Computed values

[r2SCAN+rVV10] α-cristobalite SiO₂(101) surface with 4.9 single silanol groups per nm², band of the bend of CH bonded to two C and Ru (mixed with the C-C stretch of CH3 bonded to C; C-C stretch of CH2 bonded to C and Ru; the higher in wavenumber of 2 such; one mode per cell) at the reacting site after the step O-H* + Ru(EtCp)(dmpd) → O-Ru(dmpd)* + EtCpH (dmpd = 2,4-dimethylpentadienyl), 1.6 nm² supercell (remark: the product may have lower forms): proportion of the band due to the named motion = 40 %
[r2SCAN+rVV10] Ru(0001) with 0.25 ML of O in hcp hollows, (2×2), band of the wag of CH2 bonded to C and Ru (mixed with the bend of CH bonded to two C and Pt; one mode per cell) at the reacting site after the step Pt(MeCp)Me3 → C9H15Pt* + H* (Pt(MeCp)Me3 dissociates at a C-H bond of the ring's methyl), 1.0 nm² supercell (remark: the product may have lower forms): proportion of the band due to the named motion = 57 %
[r2SCAN+rVV10] aminated monoclinic-phase HfO₂(001) surface with 3.8 nm⁻² bridging NH₂ plus 3.8 nm⁻² bridging OH, band of the rock of CH3 bonded to Si (the highest in wavenumber of 3 such; 3 modes per cell) at the reacting site after the step N-H* + SiMe3(NMe2) → N-SiMe3* + HNMe2, 1.1 nm² supercell (remark: the product may have lower forms): proportion of the band due to the named motion = 56 %
[r2SCAN+rVV10] amorphous InGaZnO4 with 6.9 OH per nm², band of the bend of OH bonded to two Zn (the lower in wavenumber of 2 such; one mode per cell) at the reacting site after the step O-AlCl2* + H2O → O-AlCl(OH)* + HCl (earlier: AlCl3 monomer binds at O-H and loses Cl as HCl), 1.2 nm² cell (remark: one small patch, and a learned potential made the glass; noisy force constants; the product may have lower forms): proportion of the band due to the named motion = 50 %
[r2SCAN+rVV10] hydroxylated α-Al₂O₃(0001) slab bearing 15.3 bridging OH per square nanometer of surface, band of the bend of OH bonded to two Al (the 2nd highest in wavenumber of 4 such; one mode per cell) at the reacting site after the step O-SiMe3* + ZnEt2 → O-ZnEt* + SiMe3Et (earlier: SiMe3(NMe2) binds at O-H and loses NMe2 as HNMe2), 1.4 nm² supercell (remark: the product may have lower forms): proportion of the band due to the named motion = 80 %
[r2SCAN+rVV10] silicon (100)-(2×1) surface with one NH₂ group and one hydrogen atom per dimer and the groups lined up on one side of the row, band of the Hf-N stretch of N bonded to two C and Hf (mixed with the motion of the slab's own bonds; the lower in wavenumber of 2 such; one mode per cell) at the reacting site after the step N-H* + Hf(NEtMe)4 → N-Hf(NEtMe)3* + HNEtMe, 1.2 nm² supercell (remark: the product may have lower forms; less sure, as it couples to atoms that were held): proportion of the band due to the named motion = 17 %
[r2SCAN+rVV10] bare Mo(110), band of the twist of CH2 bonded to C and three Mo (mixed with the antisymmetric deformation of CH3 bonded to C; rock of CH3 bonded to C; one mode per cell) at the reacting site before the step Et* → CH2=CH2* + H* (earlier: Et is adsorbed alone), 1.1 nm² cell: proportion of the band due to the named motion = 61 %
[r2SCAN+rVV10] pristine Al(111) slab, band of the symmetric Ru-Al stretch of Al bonded to eight Al and Ru (mixed with the motion of the slab's own bonds; one mode per cell) at the reacting site after the step RuCp2 → Ru(C5H5)* + C5H5*, 1.1 nm² supercell (remark: the product may have lower forms; less sure, as it couples to atoms that were held): proportion of the band due to the named motion = 53 %